DFT results

Y2Cl3 [C2/m], electrons; r2SCAN + SOC (remark: The undoped crystal's own electrons and holes change the coefficient by 10 μV/K or more up to 10¹⁸ per cm³ at 600 K and up to 10¹⁹ at 900 K, and the second set's often at heavier doping and lower temperature too. Those values hang on the gap, and on giving electrons and holes the same relaxation time. r2SCAN usually makes a gap too narrow. HSE06 gives these bands a gap of 1.22 eV); S (600 K, doping 1e+18 cm⁻³) -692 uV/K; S (600 K, doping 1e+19 cm⁻³) -522 uV/K; S (600 K, doping 1e+20 cm⁻³) -327 uV/K; S (600 K, doping 1e+21 cm⁻³) -154 uV/K
Pb2OF2 [P42/nmc]; r2SCAN; maximum polar-mode LO frequency ω_LO 494 cm^-1
CaSeO3 [Pnma, orthorhombic], at 300 K; r2SCAN; phonon frequency at which cumulative κ_lat reaches 50% of the total 69 cm^-1; phonon frequency at which cumulative κ_lat reaches 90% of the total 176 cm^-1
BiScTe3 [R3m, rhombohedral], negative charge carriers (e⁻); HSE06 + SOC; S (300 K, doping 1e+18 cm⁻³) -48 uV/K; S (300 K, doping 1e+19 cm⁻³) -106 uV/K; S (300 K, doping 1e+20 cm⁻³) -61 uV/K